DFT results

Compound & Symmetry & Theory & Remark & Result \\
\hline
trigonal I6NbV & No. 162 & rVV10 & doubtful: the moment doesn't fit the electron count, so bands are partly filled on this k-mesh & N(E) within ~0.4 eV of EF 0.678 states/eV per atom; spin polarization near the Fermi level 60.61 %; maximum site-projected spin moment 2.206 μB \\
LaPdPb & P-62m & r2SCAN+rVV10 & - & N(E) within ~0.2 eV of EF 0.318 states/eV per atom \\